First-principles data

When the (010) surface of InGa4Sb5 (Imm2) (10.9 Å film) is calculated with BEEF-vdW, the VBM depth below vacuum is 4.63 eV.
When the (11-20) surface of Ru4Rh3Ni (P-6m2) (5.4 Å film) is calculated with r2SCAN meta-GGA, the average nearest-neighbor distance ⟨d$_{NN}$⟩ is 2.514 angstrom, the slab thickness d between the centres of the outermost atoms is 3.962 angstrom and the minimum nearest-neighbour distance is 2.402 angstrom.
When a neutral Te-on-Ge antisite in CoGeTe (Pbca) (24-atom cell) is calculated with GGA-PBEsol (remark: doubtful), the total spin magnetic moment of the cell is 0.373 Bohr magnetons and the highest spin moment of any atom is 0.094 Bohr magnetons.
We ran GGA-PBEsol on a (110)-oriented surface of MnFe$_2$PtNi$_2$ (P4mm) (5.6 Å film) (remark: not the ground state) and found that its net spin moment is 1.92 μB/atom.
When a (010)-oriented surface of HgZn$_4$S$_2$Te$_3$ (Cm) (6.2 Å film) is calculated with HSE06 hybrid DFT, the γ$_{surf}$ is 0.25 J/m².
When a neutral Zn vacancy defect in Ir$_2$Zn$_2$Ga (P4/mbm) (30-atom cell, from the pure elements) is calculated with r2SCAN+SOC (remark: doubtful: it includes the strain energy of another functional's geometry), the formation energy E$_f$ is 1.49 eV.
When an In substitutional on Ge (site 8 of 9) in ordered Ge$_{0.5625}$Si$_{0.4375}$ (Cm) (1 in 18) is calculated with HSE06 hybrid DFT, the calculated width of the largest electronic gap close to E$_F$ is 0.729 eV and the calculated HOMO-LUMO energy gap ΔE$_{HL}$ is 0.000 eV.
We ran MACE-MPA-0 (machine-learned potential) on C substituting for N in Ba4N2FBr (R-3m) (1 in 8) and found that its substitution energy is 2.91 eV.
We ran GGA-PBEsol on VTc (Pm$\bar{3}$m) and found that its heat of formation is -0.37 eV atom⁻¹.
When the (100) surface of Ti4MoC4 (I4/m) (13.5 Å film) is calculated with HSE06 hybrid DFT (remark: doubtful: it includes the strain energy of another functional's geometry), the γ$_{surf}$ is 2.75 J/m².
We ran r2SCAN+D4 on an In substitutional on Zn in orthorhombic ZnSiN$_2$ (1 in 8) and found that its calculated width of the largest electronic gap close to E$_F$ is 3.267 eV and its calculated HOMO-LUMO energy gap ΔE$_{HL}$ is 0.000 eV.
We ran GGA-PBEsol on Hf$_2$ZrCrN$_4$ (Pmmm) and found that its net spin moment is 0.30 μB/atom.
We ran DFT-LDA on a neutral Se vacancy defect (4-fold site) in a sheet of YHSe$_2$ (32-atom cell) and found that its VBM depth below vacuum is 4.50 eV.
When AlCu (P2$_1$/m) is calculated with GGA-PBEsol, the heat of formation is -0.19 eV atom⁻¹. In experiments on AlCu (η2, C2/m), the formation enthalpy is -39.9 kJ/mol.
When NiSn$_2$ (Pnma) is calculated with DFT-LDA, the cell volume per atom is 19.1 Å³ per atom.
When S substituting for Cl (site 2 of 2) in Ag4Cl3Br (I-42m) (1 in 12) is calculated with HSE06 hybrid DFT (remark: doubtful), the total spin magnetic moment of the cell is 1 Bohr magnetons and the highest spin moment of any atom is 0.352 Bohr magnetons.
We ran r2SCAN+rVV10 on a Pb substitutional on Mo in hexagonal MoTe$_2$ (1 in 8) and found that its lattice constant a is 3.610 angstrom, its c lattice constant is 14.22 angstrom, its avg. dopant–NN distance (6 neighbors) is 3.014 angstrom and its volume change per atom is 4.224 %.
When the (110) surface of Sc2Pd2Ge3 (Cmcm) (7.8 Å film) is calculated with DFT-LDA, the calculated E$_{gap}$ is 0.00 eV.
We ran DFT-LDA on a Pt substitutional on Ge in A15 Cr$_3$Ge (1 in 8) and found that its density of states N(E) averaged over approximately E$_F$ ± 0.4 eV is 0.801 states/eV per atom.
We ran PET-OMat-S (machine-learned potential) on Ti$_8$Mo$_4$Ni$_3$Rh (Pm$\bar{3}$m) and found that its heat of formation is -0.34 eV atom⁻¹.
We ran GGA-PBEsol on MgY$_3$Sc$_3$Se$_8$ (R$\bar{3}$m) and found that its density of states N(E) averaged over approximately E$_F$ ± 0.4 eV is 0.305 states/eV per atom.
We ran optB88-vdW on Ru$_9$Zn$_7$Sb$_8$ (Fm$\bar{3}$m) and found that its density of states N(E) averaged over approximately E$_F$ ± 0.4 eV is 0.623 states/eV per atom.
We ran GGA-PBEsol on Y4PtSe2S (P2/m) and found that its density of states N(E) averaged over approximately E$_F$ ± 0.4 eV is 0.536 states/eV per atom.
We ran AM05 on MgTl2SiSe4 (I-42m) and found that its calculated minimum vertical band gap is 0.702 eV.
We ran PBEsol+DMFT on a film, in (110) orientation, of MgMnRhPt (about 9 Å thick, with Li for the outermost Mg) and found that its calculated E$_{gap}$ is 0.00 eV.
When GeSi$_2$ (Pm) is calculated with GFN1-xTB (tight binding), the calculated width of the largest electronic gap close to E$_F$ is 0.398 eV and the calculated HOMO-LUMO energy gap ΔE$_{HL}$ is 0.398 eV.
When a F substitutional on O (site 2 of 2) in a sheet of MoO$_2$Cl$_2$ (1 in 8) is calculated with HSE06 hybrid DFT (remark: doubtful: the result may have an error that comes from the set-up or the analysis), the highest spin moment of any atom is 0.258 Bohr magnetons.
When YRhPdIn (F$\bar{4}$3m) is calculated with HISS, the calculated E$_{gap}$ is 0.00 eV.
When Cd$_2$Hg$_4$Zn$_6$Te$_3$Se$_9$ (Fmm2) is calculated with Stillinger-Weber (force field), the transverse elastic wave velocity in the polycrystal is 1.985 km/s and the elastic Debye temperature θ$_D$ is 221.2 K.
We ran r2SCAN meta-GGA on a neutral Ga vacancy defect (site 1 of 2) in InCu$_3$Ga$_4$O$_8$ (Pmm2) (32-atom cell) (remark: doubtful: the moment doesn't fit the electron count, so bands are partly filled on this k-mesh) and found that its total spin magnetic moment of the cell is 0.812 Bohr magnetons and its highest spin moment of any atom is 0.144 Bohr magnetons.
When a (11$\bar{2}$0)-oriented surface of BaPt (P6$_3$/mmc) (5.0 Å film) is calculated with HSE06 hybrid DFT (remark: doubtful: it includes the strain energy of another functional's geometry), the γ$_{surf}$ is 0.48 J/m².
We ran GGA-PBEsol on a (100)-oriented surface of ordered Ga$_{0.4}$Al$_{0.6}$Sb (I$\bar{4}$m2) (6.5 Å film) and found that its γ$_{surf}$ is 0.63 J/m².